DFT results

According to r2SCAN, a manganese dopant on a copper site in Heusler HoCu₂In (site fraction 1/16) (remark: doubtful: the cells may be in different spin or electronic states, so their differences needn't come from the stated change) has a substitution energy of -0.42 eV. At the WC level, an O<sub>P</sub> center in BaPd<sub>2</sub>P<sub>4</sub> (No. 139) (on 1 of 16 sublattice sites) shows a substitution energy of -0.44 eV. According to mBEEF, a Cl<sub>Te</sub> center (next to 6 Te) in PbTe<sub>3</sub> (No. 129) (on 1 of 24 sublattice sites) (remark: doubtful: it includes the strain energy of another functional's geometry) has a substitution energy of -0.69 eV. According to r2SCAN+D3(BJ), a Ga<sub>Ti</sub> center in Ba<sub>3</sub>HfTi<sub>2</sub>O<sub>9</sub> (No. 164) (on 1 of 6 sublattice sites) has a substitution energy of 6.17 eV. At the r2SCAN level, a Ba<sub>Ca</sub> center in CaSc<sub>2</sub>In<sub>3</sub> (No. 123) (on 1 of 4 sublattice sites) shows a substitution energy of 0.39 eV. According to SevenNet-l3i5 (machine-learned potential), V substituting for Mo (site 2 of 3) in TaMo3Se6Te2 (P3m1) (1 in 9) (remark: doubtful: it includes the strain energy of another functional's geometry) has a substitution energy of -0.24 eV. At the BEEF-vdW level, a F<sub>O</sub> center (site 1 of 3) in Ca<sub>2</sub>Co<sub>3</sub>O<sub>8</sub> (No. 12) (on 1 of 16 sublattice sites) (remark: doubtful: it includes the strain energy of another functional's geometry) shows a substitution energy of -1.30 eV. At the HSE06 level, an Al<sub>B</sub> center (4-fold site) in α-KB<sub>3</sub>H<sub>8</sub> (on 1 of 12 sublattice sites) shows a substitution energy of 0.54 eV. According to r2SCAN+SOC, a Si<sub>In</sub> center in HfPdAgIn (No. 216) (on 1 of 8 sublattice sites) has a substitution energy of 0.58 eV. At the LDA level, a Pd<sub>Al</sub> center in L21 NbRu<sub>2</sub>Al (on 1 of 8 sublattice sites) (remark: doubtful: it includes the strain energy of another functional's geometry) shows a substitution energy of 2.69 eV. According to LDA, a Pd<sub>Fe</sub> center in bcc Fe (No. 229) (on 1 of 32 sublattice sites) (remark: doubtful: it includes the strain energy of another functional's geometry) has a substitution energy of 0.61 eV. According to r2SCAN, a Na<sub>Ta</sub> center in Ta<sub>2</sub>N (No. 162) (on 1 of 18 sublattice sites) has a substitution energy of 2.29 eV.